harmonic transition-state theory on rev-vdW-DF2 run on the reaction cyclo[CCCH2CHCHCHCHCH]* + O* → cyclo[CCCH2CHCCHCHCH]* + OH* on Rh(100) (remark: this method missed its lab check on barriers) finished: log10 k_fwd (s⁻¹ per site, unit coverages) at 200 °C = -0.3, log10 k_fwd (s⁻¹ per site, unit coverages) at 300 °C = 2.0, log10 k_fwd (s⁻¹ per site, unit coverages) at 400 °C = 3.6, log10 of the backward rate constant in site⁻¹ s⁻¹ at 300 °C and unit coverages = 2.1
harmonic transition-state theory on RPBE//rev-vdW-DF2 run on Al(CH₃)₃F(a) + MoF₅(a) → Al(CH₃)₂F(a) + Mo(CH₃)F₅(a) on a Mo(111) surface (remark: only an estimate, as no saddle converged; further bonds break past the saddle) finished: log10 k_fwd (s⁻¹ per site, unit coverages) at 200 °C = -7.4, log10 k_fwd (s⁻¹ per site, unit coverages) at 300 °C = -3.7, log10 k_fwd (s⁻¹ per site, unit coverages) at 400 °C = -1.0, log10 of the backward rate constant in site⁻¹ s⁻¹ at 300 °C and unit coverages = -5.8
harmonic transition-state theory on RPBE//rev-vdW-DF2 run on Ir(cyclo[CCH₂CH₂CHCHCH₂CH₂CH])(MeCp)* ⟶ Ir(MeCp)* + cyclo[CCH₂CH₂CHCHCH₂CH₂CH]* over iridium(100) (remark: an adsorbate's ring lies on the surface, and has nearly left its metal; a much lower path may exist; no saddle, and the path may rise further) finished: log10(k_1/s⁻¹), forward step, T = 200 °C = 3.5, log10(k_1/s⁻¹), forward step, T = 300 °C = 5.3, log10(k_1/s⁻¹), forward step, T = 400 °C = 6.6
harmonic transition-state theory on optB88-vdW//rev-vdW-DF2 run on reaction Me-amd* → CH3NC(CH3)NCH2* + H* on Ru(10-15) precovered with 3.0 O per nm², 1.35 nm² cell, Me-amd: N,N'-dimethylacetamidinate (remark: the same calculation in rev-vdW-DF2 missed its lab check on clean surfaces' barriers) finished: log10(k_1/s⁻¹), forward step, T = 200 °C = 7.3, log10(k_1/s⁻¹), forward step, T = 300 °C = 8.3, log10(k_1/s⁻¹), forward step, T = 400 °C = 9.1, log10 of the backward rate constant in site⁻¹ s⁻¹ at 300 °C and unit coverages = 9.0